DFT results

Q: What does r²SCAN+D3(BJ) give for GeHf2SiSb2 [P-4m2]?
A: The formation energy is -0.56 eV per atom.

Q: What does PET-OMAD-S (machine-learned potential) give for HgSe2Sn2Te [P3m1]?
A: The formation energy is -0.30 eV per atom.

Q: What does DFT (PBEsol) give for Br2FrNa2ORb [I4mm]?
A: The formation energy is -1.51 eV per atom.

Q: What does PBE0 give for AgAsSc2Se2 [I-4m2] (fixed AgGa2AsSe2 cell)?
A: The theoretical band gap is 2.11 eV.

Task: estimate the AM05 result for D03 triiron aluminide.
Answer: density of states within about 0.2 eV of the Fermi level 0.949 states/eV per atom, mean Fermi velocity 2.214 10⁵ m/s, spin polarisation near the Fermi level -19.21 % and largest spin moment on one atom 2.289 μB
Experimentally, it has an ordered moment of 2.14 μB (ordered bcc, for Fe, Fe site with eight Fe neighbours).

Task: estimate the PET-OMat-S (machine-learned potential) result for In2Ga2N3As [Cm].
Answer: bulk modulus 89 GPa

Q: What does DFT (r2SCAN) give for Cd2CuInSe4 [Cm] ((010) plane strained biaxially by +2%) (remark: without LO-TO splitting)?
A: The highest zone-center phonon is 200 cm⁻¹.

Q: What does HSE06+D3(BJ) give for H2SO4 (sulfuric acid) [C2/c] (external pressure of 3 GPa)?
A: The theoretical band gap is 8.74 eV.

Task: estimate the SevenNet-0 (machine-learned potential) result for Ba3Cd2Sb4Sr [Cm].
Answer: transverse speed of sound in a polycrystal 1.595 km/s and elastic Debye temperature 158.7 K

Q: What does DFT (PBEsol) give for ordered AlP0.25As0.75 [R3m] (+2% biaxial (0001) strain at constant perpendicular cell length)?
A: The energy relative to the unstrained cell is 9.769 meV/atom and the mean in-plane stress, positive in tension is 3.425 GPa.

Q: What does DFT (r2SCAN) give for BaLaRu2Ge2 [P4mm]?
A: The resistivity from phonons at 300 K (in the basal plane) is 87.56 μΩ cm, the resistivity from phonons at 300 K (along c) is 75.94 μΩ cm, the electron-phonon coupling constant λ is 0.347 and the electrons' mean free path at 300 K is 3.476 nm.

Q: What does DFT (r2SCAN) give for Cs2SrMnBr6 [P-3m1] (remark: doubtful)?
A: The hole mass (harmonic mean over directions) is 2.542 m_e.